r2SCAN run on CsCl-type SiRu [#221], (1 1 0) face, 4.1 Å thick finished: workfunction = 4.79 eV
PBEsol run on IrO₂, neutral oxygen vacancy (V(O)) in a sheet, calculated in a cell of 36 atoms (remark: doubtful) finished: workfunction = 6.34 eV
rVV10 run on CoCu₂, (0001)-oriented film, thickness ≈ 13 Å, indexed as {111} in the underlying cubic cell finished: workfunction = 5.13 eV
revPBE run on Hf2Zr3S10, Cl substituting for S (site 2 of 5) in a sheet, 1 in 20 finished: workfunction = 4.96 eV
PBE run on monoclinic TaMnSi₄ [#12], (1 0 0) face, 3.9 Å thick finished: workfunction = 4.44 eV
LDA run on hcp Y, (0001) face, 16.7 Å thick finished: workfunction = 2.72 eV; vs measured: Y (hcp, P63/mmc): work function 3.1 eV (polycrystal)
PBE run on tetragonal CaCO [#107], (1 0 0) face, 9.0 Å thick finished: workfunction = 2.60 eV
PBE run on W3Ge2Si4 [C2/m], (010) surface, 9.2 Å film finished: workfunction = 4.50 eV